Calculated properties

orthorhombic-I HfO2 (space group #61) was studied in r²SCAN, where its band edge's slope at 300 K (conduction edge at a fixed lattice) equals -0.18 meV/K, its band edge's zero point shift (conduction edge at a fixed lattice) equals -210 meV and its band edge's shift at 300 K (conduction edge at a fixed lattice) equals -233 meV.